According to MS2, In2Ga2AlAs5 in R3m (remark: doubtful: the gap is so narrow that the bands may be inverted) has an electron effective mass of 0.03 m₀.
According to r²SCAN, LiAgAl2S4 in I-4 has an electron effective mass of 0.30 m₀.